{"compound": "Sc6RuAl", "space_group": "I4/mmm, tetragonal", "method": "DFT-r2SCAN", "largest spin moment within a sphere [μB]": 0.64}